Simulation summary

When Mo3Cu in Pm-3n is calculated with HSE06, the calculated band gap is 0.00 eV.

We ran PBEsol on CdZn3Se2Te2 in Pm (-3.6% biaxial strain in (010), no Poisson relaxation) and found that its mean in-plane stress, positive in tension is -5.233 GPa.

We ran HSE06 on SrCO3 in C2/m and found that its density is 3.584 g/cm³, its mean distance to the nearest neighbour is 1.527 Å, its lattice constant a is 6.986 Å, its lattice constant b is 5.141 Å, its lattice constant c is 8.292 Å and its β of the conventional cell is 113.3 °. Measurements on SrCO3 (Pnma) find a density of 3.7 g/cm³ (288 to 298 K).

When MgMoAu2 in P4/mmm is calculated with PBEsol, the mean Fermi velocity is 5.585 10⁵ m/s, the shear modulus (Hill average) is 49.70 GPa, the Young's modulus (Hill average) is 134.5 GPa, the elastic constant C11 is 204.1 GPa, the elastic constant C12 is 98.28 GPa and the elastic constant C13 is 146.3 GPa.